{"formula": "clean (001)-oriented monoclinic HfO₂ surface", "case": "surface Hf atom (bonded to 4 O, and to O of the adsorbate; 0.8 Å below the adsorbate-free surface's top heavy atom) beside reacted MeOH (split into CH3O (on Hf) and H (on O)), coverage 0.95 per nm²", "xc": "PBEsol ΔSCF on r²SCAN+rVV10 geometries", "remark": "its lab check passed, but had no case like this; the surface is metastable, as it has a lower form; other products may be lower; less sure for a transition metal in a compound", "EB(Hf 4f7/2) − EB(substrate Hf 4f7/2) [eV]": -0.30}